SevenNet-0 (machine-learned potential) gives SnTiPb2O6 (space group Fm-3m, cubic) a longitudinal speed of sound in a polycrystal of 5.457 km/s, a transverse speed of sound in a polycrystal of 2.786 km/s and an elastic Debye temperature of 392.6 K.
SevenNet-l3i5 (machine-learned potential) gives FeIn12 (space group Im-3) a longitudinal speed of sound in a polycrystal of 2.329 km/s, a transverse speed of sound in a polycrystal of 0.395 km/s and an elastic Debye temperature of 46.01 K.
PET-MAD-S 1.6 (machine-learned potential) gives ZnAuY2 (space group Fm-3m, cubic) a longitudinal speed of sound in a polycrystal of 3.784 km/s, a transverse speed of sound in a polycrystal of 1.946 km/s and an elastic Debye temperature of 228.8 K.
rVV10 gives AlInIr4Mn2 (space group P4/mmm, tetragonal) a longitudinal speed of sound in a polycrystal of 4.621 km/s, a transverse speed of sound in a polycrystal of 2.280 km/s and an elastic Debye temperature of 308.6 K.